DFT results

## Hf2TiS3Se3, two-dimensional structure
DFT-PBE results
computed smallest direct gap: 0.299 eV

## Sc2SnSiO7 (Cm, #8)
DFT-PBE results
density: 3.956 g/cm³
mean distance to the nearest neighbour: 1.836 Å
lattice constant a: 6.541 Å
lattice constant b: 8.844 Å
lattice constant c: 5.178 Å
β of the conventional cell: 102.2 °